Simulation summary

Within r²SCAN with HSE06 band edges, O vacancy in BaZr(BO3)2 [R-3] (remark: further charges may be stable) is found to have a ZPL energy for hole capture by the 0 charge state of 3.29 eV, a Franck–Condon relaxation energy on hole trapping by the 0 charge state of 1.51 eV, a luminescence band maximum for radiative capture of a hole by the defect with charge 0 of 1.78 eV and a photoluminescence linewidth at 300 K for recombination of a valence-band hole with the defect in charge state 0 of 0.91 eV.